r2SCAN+rVV10 gives BiSn$_2$Ba (space group Cmcm) a position of the reflectivity dip of 690 nm and a dip reflectance of 53 %. DFT-r2SCAN predicts that SnGaInZn (space group F-43m) has a calculated band gap with SOC of 0.00 eV. r2SCAN+rVV10 predicts that US2I2 (space group C2/m) has an intralayer electron effective mass of 17 mₑ, a density-of-states mass of conduction electrons of 11 mₑ, an electron effective density of states (Nc) at 300 K of 9e+20 per cm³, an energy distance to the next-lowest conduction band with the same spin orientation of 0.00 eV, an effective mass of holes of 45 mₑ and an in-plane m$_h$* of 46 mₑ. DFT-HSE06 predicts that Y$_2$LiRbSe$_4$ (space group Cmcm) has a calculated E$_g$^dir of 2.50 eV, a calculated band gap with SOC of 2.22 eV and a calculated SOC-corrected minimum direct gap of 2.47 eV. r2SCAN+rVV10 gives PdTeCl$_2$ (space group P-1) a 3p orbital population per Cl atom (occupied states) of 5.4 and an occupied Cl 3p band centre relative to the VBM of -2.77 eV. DFT-r2SCAN predicts that Sn$_2$InZn$_2$ (space group P4/mbm) has an optical reflectivity R at 450 nm of 89 %, an optical reflectivity R at 550 nm of 88 %, an optical reflectivity R at 633 nm of 88 % and an optical reflectivity R at 650 nm of 88 %. DFT-r2SCAN predicts that Ti$_3$Hf$_2$C$_4$ (space group C2/m) has a 5d orbital population per Hf atom (occupied states) of 2.9, a 3d orbital population per Ti atom (occupied states) of 2.7, a barycentre of the filled part of the Ti 3d band referenced to the Fermi energy of -2.79 eV, a 2p orbital population per C atom (occupied states) of 3.4 and a barycentre of the filled part of the C 2p band referenced to the Fermi energy of -3.23 eV. DFT-r2SCAN predicts that Nb2WFe (space group P4/mmm) has a volume per atom of 15.9 Å³ per atom.